## intermetallic LuGa3Al2 in P-3m1
PBEsol results
single-crystal elastic constant C33: 145.9 GPa
single-crystal elastic constant C44: 50.70 GPa
intraband plasma frequency ωp (E ∥ c): 3.667 eV
ρ0λ within the basal plane: 19.46 10⁻¹⁶ Ω m²
Poisson's ratio (Voigt–Reuss–Hill average): 0.254
speed of sound (longitudinal, polycrystalline): 4.524 km s⁻¹